[PBEsol] tetragonal SrNbNO2 [P4/mmm]: G_H = 118.4 GPa, VRH Young's modulus = 295.5 GPa, energy relative to the Ima2 phase = 73.85 meV/atom, Poisson's ratio ν_H in the Hill approximation = 0.248, longitudinal wave velocity of the polycrystalline aggregate = 7.827 km/s, v_t (polycrystal) = 4.529 km/s
[SevenNet-0 (machine-learned potential)] monoclinic Ag4Zn2TiGeTe8 [C2]: G_H = 9.47 GPa, VRH Young's modulus = 26.30 GPa, Poisson's ratio ν_H in the Hill approximation = 0.389, longitudinal wave velocity of the polycrystalline aggregate = 3.057 km/s, v_t (polycrystal) = 1.303 km/s, Debye temperature from elastic constants = 138.5 K
[PET-MAD-S 1.6 (machine-learned potential)] cubic zinc hexafluorotitanate [Fm-3m]: G_H = 35.80 GPa, VRH Young's modulus = 94.74 GPa, elastic stiffness coefficient c11 = 198.2 GPa, elastic stiffness coefficient c12 = 34.85 GPa, elastic stiffness coefficient c44 = 19.06 GPa, Poisson's ratio ν_H in the Hill approximation = 0.323
[rVV10] monoclinic C9H10P2 [P21]: G_H = 2.64 GPa, VRH Young's modulus = 7.32 GPa, Poisson's ratio ν_H in the Hill approximation = 0.386